{"formula": "AlB3N4", "sg": "Pmm2", "xc": "rev-vdW-DF2", "lattice constant a [Å]": 2.629, "lattice constant b [Å]": 6.252, "lattice constant c [Å]": 9.384, "density [g/cm³]": 2.486, "mean distance to the nearest neighbour [Å]": 1.481, "shortest distance from B to its first shell of neighbours [Å]": 1.420}